Calculated properties

The reaction O-H* + ZrCl4 → O-ZrCl3* + HCl (first ligand exchange) on hydroxylated monoclinic HfO2(-111), with 2.3 terminal OH and 2.3 bridging OH per nm² (1.31 nm² cell) was studied in r²SCAN+rVV10 (remark: not checked against measurements; other bonds change too), where its adsorption energy before reaction (negative if bound) equals -3.03 eV.
Within r²SCAN+rVV10, the ligand transfer F* + CH3OH → OCH3* + HF, which hands OCH3 to a top Zr atom (originally bonded to 6 F) on β-ZrF4(100) (1.54 nm² cell) (remark: not checked against measurements) is found to have an adsorption energy before reaction (negative if bound) of -1.55 eV, an energy change of reaction, separated reactants to products after desorption of -0.05 eV, an energy of the adsorbed products relative to the separated reactants, before desorption of -0.47 eV and an energy change on desorption of the gaseous product of 0.43 eV.
The reaction O-Ni(C5H5)* + H2S → O-Ni(SH)* + CpH (co-reactant's ligand exchange; following O-H* + NiCp2 → O-Ni(C5H5)* + CpH; the grafted Ni is bonded to one O of the surface) on hydroxylated α-cristobalite SiO₂(101) with 4.9 single silanols per nm² (surface cell area 1.63 nm²) was studied in RPBE//r²SCAN+rVV10 (remark: not checked against measurements), where its adsorption energy before reaction (negative if bound) equals -0.06 eV, its energy change on going from the separated reactants to the separated products equals 0.40 eV, its reaction energy from separated reactants to separated products, best site found equals 0.31 eV, its E(adsorbed products) − E(separated reactants), before desorption equals -0.42 eV and its ΔE_des of the gaseous product equals 0.83 eV.
Within rev-vdW-DF2//r²SCAN+rVV10, the reaction B(C2H5)3(g) + NH2* → NH(B(C2H5)2)* + C2H6(g) (exchange with a surface group; the two bonds swap partners) at a surface Al atom on otherwise hydrogen-covered AlN(0001) surface (H on three top atoms in four, a neighbouring Al bears H, 1.00 nm² cell) (remark: not checked against measurements; includes a rearrangement of the surface; the surface rearranged as it relaxed) is found to have a reactant adsorption energy (negative if bound) of -0.79 eV.
The reaction PH2C(CH3)3(g) → PH2* + C(CH3)3* (dissociative adsorption) at the two atoms of one dimer (bare Si and bare Si) on 2×1-reconstructed Si(001), otherwise Cl-terminated (surface cell area 2.36 nm²) was studied in rev-vdW-DF2//r²SCAN+rVV10 (remark: not checked against measurements), where its adsorption energy before reaction (negative if bound) equals -1.91 eV and its reaction energy relative to the separated reactants equals -2.24 eV.
The reaction Cl(g) + H* → HCl(g) (abstraction by a radical) at a surface C atom on H-capped 4H-SiC(000-1) (0.98 nm² surface cell) was studied in rev-vdW-DF2//r²SCAN+rVV10 (remark: not checked against measurements; a state is metallic, and so sensitive to the k-mesh; the surface has already gained unpaired spins), where its reactant adsorption energy (negative if bound) equals -1.27 eV.
Within RPBE//r²SCAN+rVV10, the ligand transfer F* + SiI4 → I* + SiFI3, which hands I to a top Li atom (originally bonded to 5 F) on LiF (100) (surface unit cell of 1.18 nm²) (remark: not checked against measurements) is found to have an adsorption energy before reaction (negative if bound) of 0.30 eV, an energy of the adsorbed products relative to the separated reactants, before desorption of 1.11 eV and an overall reaction energy for the lowest-energy surface structure found, separated reactants to separated products of 0.14 eV.
Within r²SCAN+rVV10, the ligand transfer F* + Si(CH3)3(NMe2) → NMe2* + SiF(CH3)3, which hands NMe2 to a top Zr atom (originally bonded to 5 F and 3 O) on F-covered monoclinic ZrO₂(-111), 18.0 F atoms/nm² (surface unit cell of 1.33 nm²) (remark: not checked against measurements; the starting site has a lower form; the surface is metastable, as it has a lower form) is found to have an adsorption energy before reaction (negative if bound) of -0.63 eV, an energy change of reaction, separated reactants to products after desorption of 0.02 eV, an energy of the adsorbed products relative to the separated reactants, before desorption of -0.30 eV, an energy change on desorption of the gaseous product of 0.31 eV and an overall reaction energy for the lowest-energy surface structure found, separated reactants to separated products of -0.14 eV.